Computed values

one Sn adatom at the A step of Rh(111), the step with a square microfacet by RPBE -> step attachment energy at the ascending step edge, relative to the terrace (negative if bound to the step) -0.839 eV
Co/Ta(110), single adatom at a close-packed step by RPBE (remark: functionals disagree on its spin) -> step attachment energy at the ascending step edge, relative to the terrace (negative if bound to the step) -0.497 eV